{"formula": "bare p(2x2) Si(100) slab with buckled Si–Si dimers", "case": "band of the rock of CH3 bonded to Si (the highest in wavenumber of 3 such; 3 modes per cell) at the reacting site after the step SiMe3(NMe2) → SiMe3* + NMe2*, cell area 1.2 nm²", "xc": "rev-vdW-DF2", "remark": "not checked against measurements; the product may have lower forms", "infrared intensity (per cell, field normal to the surface) [km/mol]": 48}
{"formula": "CHCHCHCHCHC adsorbed on the Rh(111) surface", "xc": "rev-vdW-DF2", "shortest bond from adsorbate C to surface Rh [Å]": 1.96, "longest C-C bond length within the adsorbate [Å]": 1.47}
{"formula": "gas-phase dissociation V(OiPr)3⁺ → V(OiPr)2⁺ + OiPr", "xc": "ωB97M-V//ωB97X-D3(BJ)", "remark": "not checked against measurements", "dissociation energy at 0 K [eV]": 3.92}
{"formula": "initially bare bixbyite Y2O3(111), after adsorbing 0.5 HCl per nm²", "case": "1.94 nm² cell", "xc": "r²SCAN+rVV10", "remark": "from a provisional projection", "mean Cl-Y ICOHP (added Cl bonded to 3 Y) [eV]": -1.97, "mean Cl-Y bond order ICOBI (added Cl bonded to 3 Y)": 0.29}
{"formula": "amorphous oxide of In and Ga in the atomic ratio 1:1", "case": "Ga atom (neighbours O at 1.84, 1.86, 1.91 and 1.93 Å; nearest metal Ga at 3.23 Å; 4.41 Å from the defect) at an O vacancy (charge +1; the missing O was bonded to 3 In and 1 Ga; nearest metals Ga at 1.8 Å, In at 2.3 Å, In at 2.6 Å, In at 2.7 Å and Ga at 3.6 Å)", "xc": "HSE06 on r²SCAN geometries", "remark": "not checked against measurements; a learned potential made the glass; this method's Ga and In couplings were 30 to 70% too small in two measured radicals; the isotropic part lacks core polarization; this form is never the stable one in HSE06", "isotropic ⁶⁹Ga hyperfine coupling [MHz]": 91.0, "principal ⁶⁹Ga hyperfine value (smallest in size) [MHz]": 87.0, "principal ⁶⁹Ga hyperfine value (middle in size) [MHz]": 88.0, "principal ⁶⁹Ga hyperfine value (largest in size) [MHz]": 99.0}
{"formula": "an O vacancy in amorphous In-Ga oxide (In:Ga = 2:1)", "case": "mean over 3 sites with 3 In + 1 Ga around the O site", "xc": "HSE06", "remark": "a learned potential made the glass; probably too shallow; leaves out levels buried in the valence band; some of its traps are shallow in r2SCAN, and may ionise in a larger cell", "filled Kohn-Sham defect level relative to the conduction band minimum (charge 0) [eV]": -0.55}
{"formula": "the Σ59 (553)[1-10] symmetric tilt grain boundary in rock-salt MgO", "xc": "PBEsol", "remark": "from thin grains and few k-points, so it can be tenths of an eV off; the two grains' band edges are offset, which narrows the gap", "highest occupied level relative to the bulk valence band maximum [eV]": 0.67, "lowest empty level relative to the bulk conduction band minimum [eV]": -0.87}
{"formula": "Mo(110) surface with a 1/2 ML (2×1) oxygen overlayer in threefold sites", "case": "surface Mo atom (bonded to O and 10 Mo, and to S of the adsorbate; 1.1 Å below the adsorbate-free surface's top heavy atom) beside intact adsorbed HexSH, adsorbate coverage of 0.89 per nm²", "xc": "r²SCAN ΔSCF on r²SCAN+rVV10 geometries", "remark": "its lab check passed, but had no case like this; at best metastable, as a reacted form is lower", "core-level Mo 3d5/2 binding energy (from the Fermi level, calibrated to one measured line) [eV]": 228.12, "core-level Mo 3d5/2 binding-energy shift (relative to the substrate's own line) [eV]": 0.22, "initial-state part of the Mo 3d5/2 shift (relative to the substrate's own line) [eV]": 0.34, "final-state (screening) part of the Mo 3d5/2 shift (relative to the substrate's own line) [eV]": -0.12}